| formula | space group | system | functional | remark | result |
|---|---|---|---|---|---|
| cubic Y2O3 | Ia-3 | Ge on Y's site next to interstitial H, charge -1, spin 1/2, on the Y site with 6 O at a mean 2.28 Å, about C1 symmetry, nucleus: O with 1 H at 0.99 Å and 3 Y at 2.28 to 2.38 Å, 3.23 Å from the atom with the most spin | DFT-HSE06 | this charge is never the stable one | isotropic hyperfine interaction with the oxygen-17 nucleus -36.3 MHz; A_dip(¹⁷O) (A∥ = A_iso + 2A_dip) -6.35 MHz; eQV_zz/h at the ¹⁷O nucleus -6.96 MHz; asymmetry of the EFG tensor 0.02; spin density integrated over the atom's Voronoi cell 0.038 electrons; Ns↑ − Ns↓ in the atom's PAW sphere 0.004 electrons |
| monoclinic HfO2 | P2_1/c, monoclinic | complex formed by a Ta-for-Hf substitution and an Al-for-Hf substitution, charge -1, spin 1/2, about C1 symmetry, nucleus: O with 1 Al at 2.10 Å, 2 Hf at 2.15 to 2.36 Å and 1 Ta at 2.23 Å, 2.23 Å from the atom with the most spin | PBEsol on HSE06 geometries | - | isotropic hyperfine interaction with the oxygen-17 nucleus 0.61 MHz; A_dip(¹⁷O) (A∥ = A_iso + 2A_dip) -3.36 MHz; eQV_zz/h at the ¹⁷O nucleus 1.64 MHz; spin density integrated over the atom's Voronoi cell 0.031 electrons |
| rutile TiO2 | P4_2/mnm, tetragonal | Rh-for-Ti substitution, charge +2, spin 3/2, about C2 symmetry, nucleus: O with 1 Rh at 1.97 Å and 2 Ti at 1.97 to 1.98 Å, 1.97 Å from the atom with the most spin, mean of 2 alike | DFT-HSE06 | the ground state is unsure | isotropic hyperfine interaction with the oxygen-17 nucleus -0.37 MHz; A_dip(¹⁷O) (A∥ = A_iso + 2A_dip) -1.51 MHz; eQV_zz/h at the ¹⁷O nucleus -6.55 MHz; asymmetry of the EFG tensor 0.38; spin density integrated over the atom's Voronoi cell 0.023 electrons; p-orbital spin population in the atom's PAW sphere 0.016 electrons |
| monoclinic ZrO2 | P2_1/c, monoclinic | complex formed by a Ta-for-Zr substitution and a Ca-for-Zr substitution, charge 0, spin 1/2, about C1 symmetry, nucleus: O with 2 Zr at 2.01 Å and 1 Ca at 2.31 Å, 2.89 Å from the atom with the most spin | DFT-HSE06 | this charge is never the stable one | isotropic hyperfine interaction with the oxygen-17 nucleus -3.11 MHz; A_dip(¹⁷O) (A∥ = A_iso + 2A_dip) -3.81 MHz; eQV_zz/h at the ¹⁷O nucleus 1.33 MHz; asymmetry of the EFG tensor 0.16; spin density integrated over the atom's Voronoi cell 0.020 electrons; Ns↑ − Ns↓ in the atom's PAW sphere 0.001 electrons |
| alpha-quartz SiO2 | P3221 | Al on Si's site next to Sn on Si's site, charge +1, spin 1, about C1 symmetry, nucleus: O with 1 Si at 1.61 Å and 1 Al at 1.67 Å, 2.83 Å from the atom with the most spin | DFT-HSE06 | HSE06, which gave the structure, may spread the hole too far | isotropic hyperfine interaction with the oxygen-17 nucleus -3.48 MHz; A_dip(¹⁷O) (A∥ = A_iso + 2A_dip) -7.23 MHz; eQV_zz/h at the ¹⁷O nucleus -3.11 MHz; asymmetry of the EFG tensor 0.85; spin density integrated over the atom's Voronoi cell 0.105 electrons; Ns↑ − Ns↓ in the atom's PAW sphere 0.002 electrons |
| ordered Hf0.5Zr0.5O2 | Pc, monoclinic | complex formed by a W-for-Hf substitution and a N-for-O substitution, polar orthorhombic phase, Hf and Zr in alternate (001) planes, charge 0, spin 1/2, on the O site with 2 Hf and 1 Zr at a mean 2.11 Å, about C1 symmetry, nucleus: O with 1 W at 2.09 Å, 2 Zr at 2.14 to 2.28 Å and 1 Hf at 2.38 Å, 2.09 Å from the atom with the most spin | r2SCAN on HSE06 geometries | in a test radical the isotropic part was over 25% off the all-electron value | isotropic hyperfine interaction with the oxygen-17 nucleus -4.99 MHz; A_dip(¹⁷O) (A∥ = A_iso + 2A_dip) -4.01 MHz |
| tetragonal GeO2 | - | complex formed by a Ga-for-Ge substitution and a Ga-for-Ge substitution, charge 0, spin 1, about Cs symmetry, nucleus: O with 1 Ge at 1.93 Å and 2 Ga at 2.04 to 2.06 Å, with the most spin | r2SCAN on HSE06 geometries | in a test radical the isotropic part was over 25% off the all-electron value | isotropic hyperfine interaction with the oxygen-17 nucleus -44.1 MHz; A_dip(¹⁷O) (A∥ = A_iso + 2A_dip) -54.7 MHz |
| hafnon (HfSiO4) | - | Cu-for-Hf substitution, charge +1, spin 2, about C1 symmetry, nucleus: O with 1 Si at 1.64 Å, 1 Cu at 1.93 Å and 1 Hf at 2.16 Å, 1.93 Å from the atom with the most spin | DD-PBE0 on HSE06 geometries | a lower, rearranged state exists | isotropic hyperfine interaction with the oxygen-17 nucleus -14.3 MHz; A_dip(¹⁷O) (A∥ = A_iso + 2A_dip) -14.1 MHz; eQV_zz/h at the ¹⁷O nucleus 6.75 MHz; spin density integrated over the atom's Voronoi cell 0.319 electrons |
| alpha-Al2O3 | R-3c | Hf on Al's site next to Mg on Al's site, charge +1, spin 1/2, about C1 symmetry, nucleus: O with 3 Al at 1.84 to 2.02 Å and 1 Mg at 2.36 Å, with the most spin | DFT-HSE06 | - | isotropic hyperfine interaction with the oxygen-17 nucleus -50.3 MHz; A_dip(¹⁷O) (A∥ = A_iso + 2A_dip) -96.4 MHz; eQV_zz/h at the ¹⁷O nucleus -10.3 MHz; asymmetry of the EFG tensor 0.31; spin density integrated over the atom's Voronoi cell 0.607 electrons; Ns↑ − Ns↓ in the atom's PAW sphere 0.011 electrons |
| ZnO | - | complex formed by a S-for-O substitution and a Cu-for-Zn substitution, charge +1, spin 1, about Cs symmetry, nucleus: O with 4 Zn at 1.95 to 1.98 Å, 5.34 Å from the atom with the most spin, mean of 2 alike | DFT-HSE06 | - | isotropic hyperfine interaction with the oxygen-17 nucleus -2.90 MHz; A_dip(¹⁷O) (A∥ = A_iso + 2A_dip) -1.96 MHz; eQV_zz/h at the ¹⁷O nucleus -0.57 MHz; asymmetry of the EFG tensor 0.06; spin density integrated over the atom's Voronoi cell 0.022 electrons; Ns↑ − Ns↓ in the atom's PAW sphere 0.001 electrons |
| ZrSiO4 | I41/amd | La on Zr's site next to a vacancy of O, charge 0, spin 1/2, about Cs symmetry, nucleus: O with 1 Si at 1.61 Å, 1 Zr at 2.18 Å and 1 La at 2.31 Å, 5.7 Å from the atom with the most spin | DD-PBE0 on HSE06 geometries | this charge is never the stable one | isotropic hyperfine interaction with the oxygen-17 nucleus -6.04 MHz; A_dip(¹⁷O) (A∥ = A_iso + 2A_dip) -0.71 MHz; eQV_zz/h at the ¹⁷O nucleus -2.81 MHz; spin density integrated over the atom's Voronoi cell 0.004 electrons |
| beta-Ga2O3 | - | complex formed by a Ti-for-Ga substitution and a Si-for-Ga substitution, charge +1, spin 1/2, on the Ga site with 4 O at a mean 1.84 Å and the Ga site with 6 O at a mean 2.00 Å, about Cs symmetry, nucleus: O with 1 Si at 1.65 Å and 1 Ti at 2.08 Å, 2.08 Å from the atom with the most spin | DFT-HSE06 | - | isotropic hyperfine interaction with the oxygen-17 nucleus 2.24 MHz; A_dip(¹⁷O) (A∥ = A_iso + 2A_dip) -0.34 MHz; eQV_zz/h at the ¹⁷O nucleus -3.66 MHz; asymmetry of the EFG tensor 0.11; spin density integrated over the atom's Voronoi cell -0.001 electrons; p-orbital spin population in the atom's PAW sphere -0.005 electrons |
| bixbyite In2O3 | Ia-3, cubic | Be-for-In substitution, charge +1, spin 1, on the In site with 6 O at a mean 2.19 Å, about C1 symmetry, nucleus: O with 3 In at 2.14 to 2.27 Å, with the most spin, mean of 2 alike | DFT-HSE06 | a lower, rearranged state exists | isotropic hyperfine interaction with the oxygen-17 nucleus -25.3 MHz; A_dip(¹⁷O) (A∥ = A_iso + 2A_dip) -63.8 MHz; eQV_zz/h at the ¹⁷O nucleus -13.0 MHz; asymmetry of the EFG tensor 0.07; spin density integrated over the atom's Voronoi cell 0.862 electrons; Ns↑ − Ns↓ in the atom's PAW sphere 0.013 electrons |
| tetragonal SrTiO3 | I4/mcm | vanadium (V, which isn't a vacancy) on Ti's site, charge 0, spin 1/2, about C1 symmetry, nucleus: O with 2 Ti at 1.90 to 2.00 Å and 2 Sr at 2.69 to 2.72 Å, 4.29 Å from the atom with the most spin, mean of 2 alike | r2SCAN on HSE06 geometries | some of the distortion may be the host's own; in a test radical the isotropic part was over 25% off the all-electron value | isotropic hyperfine interaction with the oxygen-17 nucleus -0.35 MHz; A_dip(¹⁷O) (A∥ = A_iso + 2A_dip) -0.58 MHz |
| diamond (C) | - | complex formed by O on a lattice site and O on a lattice site, charge -1, spin 1/2, about Cs symmetry, nucleus: O with 2 C at 1.37 Å, part of the defect, 2.61 Å from the atom with the most spin | DFT-HSE06 | - | isotropic hyperfine interaction with the oxygen-17 nucleus 6.77 MHz; A_dip(¹⁷O) (A∥ = A_iso + 2A_dip) -4.61 MHz; eQV_zz/h at the ¹⁷O nucleus -13.6 MHz; asymmetry of the EFG tensor 0.53; spin density integrated over the atom's Voronoi cell 0.020 electrons; p-orbital spin population in the atom's PAW sphere 0.020 electrons |
| GaP | - | complex formed by a Si-for-Ga substitution and an O-for-P substitution, charge +1, spin 1/2, about Cs symmetry, nucleus: O with 1 Si at 1.64 Å and 1 Ga at 2.00 Å, part of the defect, 2.96 Å from the atom with the most spin | PBEsol on HSE06 geometries | this charge is never the stable one | isotropic hyperfine interaction with the oxygen-17 nucleus -144 MHz; A_dip(¹⁷O) (A∥ = A_iso + 2A_dip) -4.23 MHz; eQV_zz/h at the ¹⁷O nucleus -4.98 MHz; spin density integrated over the atom's Voronoi cell 0.084 electrons |
| hexagonal La2O3 | - | complex formed by an interstitial H atom and a Ge-for-La substitution, charge +1, spin 1/2, about Cs symmetry, nucleus: O with 1 Ge at 1.93 Å and 3 La at 2.53 to 2.58 Å, 1.93 Å from the atom with the most spin, mean of 2 alike | DFT-HSE06 | this charge is never the stable one | isotropic hyperfine interaction with the oxygen-17 nucleus -107 MHz; A_dip(¹⁷O) (A∥ = A_iso + 2A_dip) -21.7 MHz; eQV_zz/h at the ¹⁷O nucleus -4.60 MHz; asymmetry of the EFG tensor 0.13; spin density integrated over the atom's Voronoi cell 0.146 electrons; Ns↑ − Ns↓ in the atom's PAW sphere 0.013 electrons |